formula; symmetry; case; method; minimum H-Mo distance [Å]
molybdenum; Im-3m; complex of off-centre F_Mo with one H interstitial, 108-site cell, pair separation 2.37 Å, no common host neighbours, F with 5 and H with 3 Mo neighbours; r²SCAN; 1.88